Na4BaAs2 [No. 166] (+2% (10-10) biaxial strain) was studied in PBEsol, where its hole effective mass (harmonic mean over directions) equals 0.205 mₑ, its strain energy per atom equals 3.442 meV per atom and its mean in-plane stress σ_∥ (positive = tensile) equals 1.026 GPa.
Within TASK, C3H10Cl2N2O4 [No. 2] is found to have a hole effective mass (harmonic mean over directions) of 4.076 mₑ.
Within PBEsol, Hf2ZrTiO8 [No. 111] (+0.5% (001) biaxial strain) (remark: doubtful) is found to have a hole effective mass (harmonic mean over directions) of 2.322 mₑ.
C8H9NOTe [No. 2] (at 1.5 gigapascals) was studied in r2SCAN+D3(BJ) (remark: doubtful), where its hole effective mass (harmonic mean over directions) equals 2.762 mₑ.
Within r2SCAN, GaAl4P4As [No. 160] (under +1.2% shear between [0001] and [11-20]) is found to have a hole effective mass (harmonic mean over directions) of 0.355 mₑ, a median photon energy of the optical transitions of 5.094 eV, a strain energy per atom of 0.428 meV per atom and a shear stress of 0.546 GPa.
NaVBr6 [No. 216] was studied in TASK (remark: doubtful), where its hole effective mass (harmonic mean over directions) equals 1.312 mₑ.
C10H4Br2N4S4 [No. 14] (at 1 gigapascals) was studied in r2SCAN+rVV10, where its hole effective mass (harmonic mean over directions) equals 1.086 mₑ.
C12H16CdN2O8 [No. 12] was studied in r2SCAN+D3(BJ)-ATM (remark: doubtful), where its hole effective mass (harmonic mean over directions) equals 4.332 mₑ.
Within PBEsol, In2PbMgCl6 [No. 148] is found to have a hole effective mass (harmonic mean over directions) of 1.306 mₑ.
Within r2SCAN, Pb4HgS5 [R-3m] is found to have a hole effective mass (harmonic mean over directions) of 0.360 mₑ.
Within rVV10, AlGaTe2 [Cm] (+1.5% biaxial strain in the (001) plane) (remark: doubtful: the gap is so narrow that the bands may be inverted) is found to have a hole effective mass (harmonic mean over directions) of 0.103 mₑ.
Within MVS, GaBN2 [No. 156] (+1% (0001) biaxial strain) is found to have a hole effective mass (harmonic mean over directions) of 0.711 mₑ.
Pb3Hg2S4Se [No. 119] (same cell size and shape as Cd3Hg2S4Se) was studied in PBEsol, where its hole effective mass (harmonic mean over directions) equals 0.656 mₑ.
LiYbO2 [I41/amd] was studied in r2SCAN (remark: doubtful), where its hole effective mass (harmonic mean over directions) equals 0.834 mₑ.
Mg2Al2Se5 [No. 164] was studied in r2SCAN+D3(BJ), where its hole effective mass (harmonic mean over directions) equals 0.692 mₑ.
Within r2SCAN+D3(BJ), C11H8BrN3O [No. 2] (at 2 gigapascals) (remark: doubtful) is found to have a hole effective mass (harmonic mean over directions) of 1.888 mₑ.